crystal & symmetry & functional & ΔH$_f$ [eV/atom] \\
\hline
Ti3MoGa2 & P-3m1 & DFT (r2SCAN) & -0.51 \\
Ho4SeS2 & R-3m & DFT (r2SCAN) & -1.87 \\